{"formula": "Fr2NaGaCl5F", "sg": "I4mm", "case": "+3.6% shear strain between [110] and [001]", "xc": "HSE06", "calculated lowest direct bandgap [eV]": 4.444}